zirconia, slab model of the (110) surface, about 7 Å thick, with W for the outermost Zr by DFT-PBEsol → electron affinity 4.65 eV
CaPtCuGa2 [P4/nmm, no. 129], (1 0 0) facet, 4.3 Å film by DFT-r2SCAN (remark: doubtful: the cells may differ in a second way, such as a distortion that only some of them made, so their differences needn't come from the stated change) → density of states within about 0.2 eV of the Fermi level 0.523 states/eV per atom
VCr3 [Cmcm, no. 63], (1 1 0) facet, 9.3 Å film by DFT (LDA) (remark: doubtful: it includes the strain energy of another functional's geometry) → surface energy 3.80 J/m²
Y2RhZn6 [P-3m1, no. 164], (11-20) facet, 8.4 Å film by HSE12s → theoretical band gap 0.00 eV
Cs2Cd2OSe2 [C2/m], (010) surface, 10.8 Å film by DFT-r2SCAN → electron affinity 2.51 eV
La2GeI2 [R-3m, no. 166] by rVV10 (remark: doubtful) → hole mass (harmonic mean over directions) 0.443 m_e
HfTi4N5 [I4/mmm], (110) surface, 4.3 Å film by DFT-PBEsol → work function 2.66 eV
Sn3GeSi [Cm], neutral Ge-on-Sn antisite (site 5 of 6), 30-atom cell, from the pure elements by DFT (LDA) (remark: doubtful: it includes the strain energy of another functional's geometry) → formation energy 0.14 eV
In2Sn [C2/m, no. 12], (0 0 1) facet, 19.5 Å film by DFT-r2SCAN → theoretical band gap 0.00 eV
TlSe-type In0.5Ga0.5Se, Hg incorporated on the Ga sublattice (Hg_Ga), 1 in 8 by PET-OMAD-S (machine-learned potential) → substitution energy 1.19 eV
HfV6Ge6 [P6/mmm], (10-11) surface, 7.8 Å film by DFT-r2SCAN → mean distance to the nearest neighbour 2.528 Å, distance between the film's outermost nuclei 6.554 Å, shortest distance between two atoms 2.353 Å
CoPt3 [Pmmm] by DFT-PBEsol → density of states within about 0.4 eV of the Fermi level 1.262 states/eV per atom, spin polarisation near the Fermi level -22.75 %, largest spin moment on one atom 1.982 μB; vs experiment: CoPt3 (L1_2 ordered, Pm-3m): ordered moment 1.64 μB (for Co, bulk, chemically ordered, polarized neutron scattering)
K3B6O10Cl [R3m] by r²SCAN+D4 → theoretical widest gap near the Fermi level 6.142 eV, theoretical gap between filled and empty levels 6.142 eV
Ba2MgRuO6 [Fm-3m, no. 225] by HISS (remark: not the ground state) → largest spin moment on one atom 1.466 μB
bismuth oxyselenide [C2/c, no. 15], (0 0 1) facet, 11.5 Å film by DFT-PBEsol → ionization energy 5.90 eV; vs experiment: Bi2O2Se (I4/mmm): ionisation energy 5.1 eV (n-type, valence band level)
V3Mo2Pd [P4/mmm, no. 123], neutral Mo-on-vanadium antisite (Mo_V) (next to 4 Mo, 4 Pd and 6 V), 24-atom cell, from the pure elements by DFT-r2SCAN → formation energy 0.57 eV